With r2SCAN+rVV10, we obtain for rhombohedral InSn4Te5 (R-3m, no. 166) a 5s-projected electron count per Te site in the occupied bands of 1.8, a mean energy of the filled tellurium 5s states measured from the Fermi level of -11.52 eV, a 5p-projected electron count per Te site in the occupied bands of 4.3 and a mean energy of the filled tellurium 5p states measured from the Fermi level of -3.06 eV.